First-principles data

[r2SCAN+rVV10] α-Al₂O₃ with a hydroxylated (1-102) facet carrying terminal OH at 4.1 nm⁻² and bridged OH at 4.1 nm⁻², surface O atom (bonded to 3 Al; 2.5 Å below the adsorbate-free surface's top heavy atom; one of 2 alike) beside intact adsorbed acetic acid, surface concentration Γ = 0.82 nm⁻² (remark: a bond of the surface opens): smallest bond length d(O–Al) = 1.77 angstrom, longest O-Al bond distance = 1.81 angstrom